Mg3(PO4)2·8H2O [C2/c, No. 15] by r2SCAN+rVV10 → C46 -1.4 GPa
HgRb2F5 [C2/c, No. 15] by DFT (r2SCAN) → C11 39.3 GPa, C12 20.1 GPa, C13 23.8 GPa, C22 42.3 GPa, C23 30.9 GPa, C33 46.6 GPa
C22H30N2O12 [P-1, No. 2] by r2SCAN+rVV10 → C45 6.7 GPa, C46 -0.2 GPa, C56 -1.2 GPa
CuPd2Mg [P4/mmm, No. 123] by DFT (r2SCAN) → C11 226 GPa, C12 61.4 GPa, C13 127 GPa, C33 143 GPa, C44 83.5 GPa, C66 33.7 GPa
HfSc3P4 [Cmmm, No. 65] by DFT (r2SCAN) → C11 214 GPa, C12 40.6 GPa, C13 86.1 GPa, C22 264 GPa, C23 39.9 GPa, C33 216 GPa
BiAuSe2 [R-3m] by r2SCAN+rVV10 → C11 46.0 GPa, C12 29.0 GPa, C13 52.1 GPa, C33 151 GPa, C44 0.7 GPa, C14 2.7 GPa
Sn2Sb2Se5 [P-3m1, No. 164] by r2SCAN+rVV10 → C11 88.5 GPa, C12 26.8 GPa, C13 25.2 GPa, C33 47.4 GPa, C44 27.6 GPa, C14 -12.6 GPa
MgH2P2O6·4H2O [P-1, No. 2] by r2SCAN+rVV10 → C24 -6.6 GPa, C25 -0.7 GPa, C26 2.0 GPa, C34 9.8 GPa, C35 -12.2 GPa, C36 -1.3 GPa
CrTiAs2 [P-3m1, No. 164] by DFT (r2SCAN) → C11 173 GPa, C12 64.1 GPa, C13 76.6 GPa, C33 181 GPa, C44 109 GPa, C14 4.0 GPa
Al5Ni6Ti [Immm, No. 71] by DFT (r2SCAN) → C44 115 GPa, C55 45.5 GPa, C66 125 GPa
SrCaFeP2O8 [P-1, No. 2] by r2SCAN+U → C45 -1.8 GPa, C46 -0.5 GPa, C56 5.2 GPa
Al3Ga2Zn3 [Immm, No. 71] by DFT (r2SCAN) → C11 128 GPa, C12 57.1 GPa, C13 54.1 GPa, C22 120 GPa, C23 67.8 GPa, C33 126 GPa